RhCu (P-6m2), (0001) in-plane biaxial strain of -2% by PBEsol → strain normal to the (0001) plane 1.487 %